Simulation summary

When TaV3Ga2C2 (space group P3m1) is calculated with r2SCAN, the mean Bader atomic volume of tantalum is 13.4 Å³, the mean Bader atomic volume of vanadium is 9.5 Å³, the mean Bader atomic volume of gallium is 18.1 Å³ and the mean Bader atomic volume of carbon is 10.7 Å³. We ran r2SCAN on TiTaMo$_{6}$ (space group No. 123) and found that its mean Bader atomic volume of titanium is 10.0 Å³, its mean Bader atomic volume of tantalum is 14.9 Å³ and its mean Bader atomic volume of molybdenum is 17.0 Å³. We ran r2SCAN on Fe4RhPd4 (space group I4/mmm) and found that its mean Bader atomic volume of iron is 11.5 Å³, its mean Bader atomic volume of rhodium is 15.7 Å³ and its mean Bader atomic volume of palladium is 15.7 Å³. When RbCuPS$_{4}$ (space group No. 140) is calculated with r2SCAN+rVV10, the mean Bader atomic volume of rubidium is 27.4 Å³, the mean Bader atomic volume of copper is 16.4 Å³, the mean Bader atomic volume of phosphorus is 10.4 Å³ and the mean Bader atomic volume of sulfur is 32.2 Å³. When Sr12MgAg5 (space group Immm) is calculated with r2SCAN, the mean Bader atomic volume of strontium is 32.0 Å³, the mean Bader atomic volume of magnesium is 77.6 Å³ and the mean Bader atomic volume of silver is 49.4 Å³. When Au1 Mg2 Pd4 Te1 (space group R-3m) is calculated with r2SCAN, the mean Bader atomic volume of magnesium is 5.7 Å³, the mean Bader atomic volume of palladium is 20.0 Å³, the mean Bader atomic volume of gold is 21.0 Å³ and the mean Bader atomic volume of tellurium is 21.5 Å³. We ran r2SCAN on Ti$_{2}$CrSi$_{6}$ (space group No. 21) and found that its mean Bader atomic volume of titanium is 9.4 Å³, its mean Bader atomic volume of chromium is 10.8 Å³ and its mean Bader atomic volume of silicon is 14.8 Å³. When La$_{5}$Ge$_{2}$C$_{2}$ (space group No. 55) is calculated with r2SCAN, the mean Bader atomic volume of lanthanum is 25.5 Å³, the mean Bader atomic volume of germanium is 35.6 Å³ and the mean Bader atomic volume of carbon is 16.2 Å³. We ran r2SCAN on Ba$_{5}$YO$_{6}$ (space group No. 12) and found that its mean Bader atomic volume of barium is 24.9 Å³, its mean Bader atomic volume of yttrium is 13.3 Å³ and its mean Bader atomic volume of oxygen is 16.2 Å³. We ran r2SCAN+rVV10 on C$_{2}$H$_{2}$CuN$_{3}$ (space group No. 2) and found that its mean Bader atomic volume of copper is 15.2 Å³, its mean Bader atomic volume of carbon is 7.8 Å³, its mean Bader atomic volume of nitrogen is 12.0 Å³ and its mean Bader atomic volume of hydrogen is 6.6 Å³. We ran r2SCAN on Mg$_{6}$RhAu$_{2}$ (space group No. 164) and found that its mean Bader atomic volume of magnesium is 7.0 Å³, its mean Bader atomic volume of rhodium is 29.8 Å³ and its mean Bader atomic volume of gold is 44.4 Å³. We ran r2SCAN on Y$_{3}$Mg$_{2}$Zr$_{2}$ (space group No. 65) and found that its mean Bader atomic volume of yttrium is 23.4 Å³, its mean Bader atomic volume of magnesium is 29.2 Å³ and its mean Bader atomic volume of zirconium is 32.1 Å³. We ran r2SCAN on TaN (space group No. 109) and found that its mean Bader atomic volume of tantalum is 11.6 Å³ and its mean Bader atomic volume of nitrogen is 10.0 Å³. When SrCaSi$_{4}$ (space group No. 164) is calculated with r2SCAN, the mean Bader atomic volume of strontium is 19.7 Å³, the mean Bader atomic volume of calcium is 14.5 Å³ and the mean Bader atomic volume of silicon is 25.1 Å³. When Np$_{2}$VCl$_{8}$ (space group No. 12) is calculated with r2SCAN+U+rVV10, the mean Bader atomic volume of neptunium is 20.0 Å³, the mean Bader atomic volume of vanadium is 11.8 Å³ and the mean Bader atomic volume of chlorine is 28.0 Å³. We ran r2SCAN on Ba$_{2}$GeO$_{4}$ (space group No. 11) and found that its mean Bader atomic volume of barium is 24.6 Å³, its mean Bader atomic volume of germanium is 7.9 Å³ and its mean Bader atomic volume of oxygen is 17.3 Å³. When Ca$_{4}$SnS$_{5}$ (space group No. 79) is calculated with r2SCAN, the mean Bader atomic volume of calcium is 13.4 Å³, the mean Bader atomic volume of tin is 22.2 Å³ and the mean Bader atomic volume of sulfur is 32.0 Å³. When BaCoSbO$_{5}$ (space group No. 15) is calculated with r2SCAN+U, the mean Bader atomic volume of barium is 22.8 Å³, the mean Bader atomic volume of cobalt is 10.2 Å³, the mean Bader atomic volume of antimony is 9.0 Å³ and the mean Bader atomic volume of oxygen is 14.4 Å³. When Ba2In5Ga3 (space group P-4m2) is calculated with r2SCAN, the mean Bader atomic volume of barium is 28.7 Å³, the mean Bader atomic volume of indium is 28.5 Å³ and the mean Bader atomic volume of gallium is 24.0 Å³. We ran r2SCAN+rVV10 on La$_{3}$BiO (space group No. 221) and found that its mean Bader atomic volume of lanthanum is 24.8 Å³, its mean Bader atomic volume of bismuth is 42.0 Å³ and its mean Bader atomic volume of oxygen is 12.0 Å³. When Fe$_{2}$ZrSi (space group No. 225) is calculated with r2SCAN, the mean Bader atomic volume of iron is 12.6 Å³, the mean Bader atomic volume of zirconium is 11.7 Å³ and the mean Bader atomic volume of silicon is 14.2 Å³. When TlIn2VCl6 (space group P21/c) is calculated with r2SCAN+U+rVV10, the mean Bader atomic volume of thallium is 31.9 Å³, the mean Bader atomic volume of indium is 28.1 Å³, the mean Bader atomic volume of vanadium is 9.4 Å³ and the mean Bader atomic volume of chlorine is 28.6 Å³. When Cu$_{5}$Au$_{4}$Zn$_{2}$ (space group No. 10) is calculated with r2SCAN, the mean Bader atomic volume of copper is 12.1 Å³, the mean Bader atomic volume of gold is 18.7 Å³ and the mean Bader atomic volume of zinc is 11.3 Å³. We ran r2SCAN+U on SrCu(CO$_{3}$)$_{2}$ (space group No. 2) and found that its mean Bader atomic volume of strontium is 16.9 Å³, its mean Bader atomic volume of copper is 9.8 Å³, its mean Bader atomic volume of carbon is 3.2 Å³ and its mean Bader atomic volume of oxygen is 14.1 Å³. When YTaCo$_{4}$B$_{4}$ (space group No. 123) is calculated with r2SCAN, the mean Bader atomic volume of yttrium is 13.6 Å³, the mean Bader atomic volume of tantalum is 11.9 Å³, the mean Bader atomic volume of cobalt is 10.5 Å³ and the mean Bader atomic volume of boron is 9.5 Å³. When RbH$_{3}$P$_{2}$O$_{6}$ (space group No. 2) is calculated with r2SCAN, the mean Bader atomic volume of rubidium is 27.9 Å³, the mean Bader atomic volume of hydrogen is 1.2 Å³, the mean Bader atomic volume of phosphorus is 5.7 Å³ and the mean Bader atomic volume of oxygen is 18.7 Å³. When FrH$_{4}$I$_{3}$ (space group No. 12) is calculated with r2SCAN+rVV10, the mean Bader atomic volume of francium is 44.9 Å³, the mean Bader atomic volume of hydrogen is 10.6 Å³ and the mean Bader atomic volume of iodine is 52.2 Å³. We ran r2SCAN+rVV10 on SbSe (space group No. 164) and found that its mean Bader atomic volume of antimony is 26.0 Å³ and its mean Bader atomic volume of selenium is 30.1 Å³. When CuIn2PSe2 (space group I-4m2) is calculated with r2SCAN+rVV10, the mean Bader atomic volume of copper is 15.5 Å³, the mean Bader atomic volume of indium is 21.2 Å³, the mean Bader atomic volume of phosphorus is 29.5 Å³ and the mean Bader atomic volume of selenium is 30.2 Å³. We ran r2SCAN+rVV10 on hexagonal Rb$_{3}$Sb (space group No. 194) and found that its mean Bader atomic volume of rubidium is 35.8 Å³ and its mean Bader atomic volume of antimony is 79.8 Å³. We ran r2SCAN on Pd$_{4}$AuIn (space group No. 12) and found that its mean Bader atomic volume of palladium is 16.0 Å³, its mean Bader atomic volume of gold is 17.9 Å³ and its mean Bader atomic volume of indium is 14.4 Å³. When Mn2CoRh (space group Imm2) is calculated with r2SCAN, the mean Bader atomic volume of manganese is 11.3 Å³, the mean Bader atomic volume of cobalt is 12.6 Å³ and the mean Bader atomic volume of rhodium is 17.5 Å³.